Ti3GaC2 MAX phase, element: Ga | r2SCAN, harmonic | square root of the one-axis MSD of gallium atoms at 298 K calculated with the r²SCAN functional: 0.094 Å